Computed values

We ran DFT-r2SCAN on a two-dimensional (2D) nanosheet of GeP (germanium monophosphide) and found that its CBM depth below vacuum is 4.32 eV.
When a (001) surface slab of CrRh2 (ca. 11 Å thick, outermost chromium exchanged for molybdenum) is calculated with DFT-PBEsol, the DOS near E_F (about ±0.2 eV) is 0.993 states/eV per atom.
When RhPt3Zn4 (P4/mmm) is calculated with DFT-HSE06, the enthalpy of formation is -0.70 eV per atom.
We ran DFT-HSE06 on Bi substituting for P in RbK2P (Fm-3m) (1 in 8) and found that its energy of substitution is -0.69 eV.
We ran PET-OMat-S (machine-learned potential) on HfPd2Ag (P4/mmm) and found that its compression modulus is 140 GPa.
We ran WC on the (110) Ta5VMo4 surface (P4/mmm) (9.0 Å thin film) (remark: doubtful: it includes the strain energy of another functional's geometry) and found that its surface formation energy is 2.96 J m⁻².
We ran DFT-PBEsol on a Mn substitutional on Mo in NbMoCN (P-6m2) (1 out of 8) and found that its DOS near E_F (about ±0.4 eV) is 0.364 states/eV per atom.
We ran PBEsol+DMFT on WRu2Ir (Cmcm) and found that its highest long-lived on-site d-electron moment in the paramagnetic (PM) phase is 0.078 μB, its largest instantaneous d-shell magnetic moment is 1.528 μB and its quasiparticle mass enhancement 1/Z is 1.103.
When the (010) Ca3Pd4Sn2 surface (C2/m) (6.8 Å thin film) is calculated with vdW-DF2, the calculated energy band gap is 0.00 eV.
When the (10-10) Y3ZnAl2 surface (P-3m1) (4.4 Å thin film) is calculated with DFT-r2SCAN, the DOS near E_F (about ±0.2 eV) is 0.799 states/eV per atom.
We ran PET-OMat-S (machine-learned potential) on the (010) Hf2CoSi2 surface (C2/m) (7.7 Å thin film) and found that its surface formation energy is 2.28 J m⁻².
When the (010) surface of Zr2PtGe (P21/m) (5.9 Å film) is calculated with DFT-r2SCAN, the DOS near E_F (about ±0.2 eV) is 0.813 states/eV per atom.
When BeCd4Te5 (Imm2) is calculated with DFT-PBEsol, the enthalpy of formation is -0.35 eV per atom.
We ran DFT (LDA) on the (11-20) surface of In3Ga2As4Sb (R3m) (4.2 Å film) and found that its calculated energy band gap is 1.49 eV.
We ran DFT-r2SCAN on the (101) Sc3Co2Zn surface (P4/mmm) (5.9 Å thin film) and found that its DOS near E_F (about ±0.2 eV) is 0.512 states/eV per atom, its DOS spin polarization near E_F is 0.38 % and its largest on-site spin moment is 1.210 μB.
We ran r²SCAN+rVV10 on the (10-10) surface of MgCu5 (R32) (5.2 Å film) and found that its surface formation energy is 1.76 J m⁻².
When the (11-20) surface of Zr2TiVN4 (R3m) (6.2 Å film) is calculated with optPBE-vdW, the DOS near E_F (about ±0.2 eV) is 0.565 states/eV per atom.
We ran optB88-vdW on the (100) HfIr2In surface (I4/mmm) (6.4 Å thin film) (remark: doubtful: it includes the strain energy of another functional's geometry) and found that its surface formation energy is 2.05 J m⁻².
When Ca2RhIr3Sn4 (C222) is calculated with DFT (LDA), the DOS near E_F (about ±0.4 eV) is 0.509 states/eV per atom.
When the (101) Pd2Cu surface (I4/mmm) (13.2 Å thin film) is calculated with MEAM (force field), the surface formation energy is 1.70 J m⁻².
We ran DFT-HSE06 on the (110) TaRh4Al5 surface (P4/mmm) (8.3 Å thin film) (remark: doubtful: it includes the strain energy of another functional's geometry) and found that its surface formation energy is 2.11 J m⁻².
We ran DFT-HSE06 on Se substituting for S (3-fold site) in AgAuS2 (P21/c) (6.25% Se) and found that its calculated maximum bandgap in the neighbourhood of the Fermi energy is 1.121 eV and its calculated occupied-unoccupied gap is 1.121 eV.
When a neutral Te-site vacancy in SrTeO4 (strontium tellurate) (I41/a) (pure-element reservoirs, 24-atom supercell) is calculated with DFT-PBEsol (remark: doubtful: it relaxed to a cell whose proportions differ from the given one's by over 8%), the formation enthalpy is 12.22 eV.
We ran AM05 on a Nb substitutional on W in ordered Mo0.5W0.5O3 (P4mm) (1 out of 4) and found that its calculated maximum bandgap in the neighbourhood of the Fermi energy is 0.465 eV and its calculated occupied-unoccupied gap is 0.000 eV.